First-principles data

- BeZnS2 (space group Pmn21): r2SCAN root-mean-square displacement of Zn along one axis at 298 K 0.094 angstrom, root-mean-square displacement of Be along one axis at 298 K 0.091 angstrom, root-mean-square displacement of S along one axis at 298 K 0.079 angstrom
- GdTlSe2 (space group R-3m): r²SCAN+rVV10 root-mean-square displacement of Tl along one axis at 0 K 0.045 angstrom, root-mean-square displacement of Gd along one axis at 0 K 0.036 angstrom, root-mean-square displacement of Se along one axis at 0 K 0.044 angstrom
- Ti2Y2O7 (space group Cmc21): r2SCAN (remark: signs depend on the cell's orientation) Pockels coefficient r33 -9.36 pm/V, Pockels coefficient r51 -6.87 pm/V, Pockels coefficient r13 -6.38 pm/V, Pockels coefficient r42 5.06 pm/V, Pockels coefficient r23 -1.28 pm/V
- BGO (Bi4Ge3O12): r2SCAN vib. free energy (50 K) 62 meV per atom, vib. free energy (100 K) 59 meV per atom, vib. free energy (200 K) 46 meV per atom, vib. free energy (298 K) 25 meV per atom, vib. free energy (600 K) -77 meV per atom, vib. free energy (1000 K) -266 meV per atom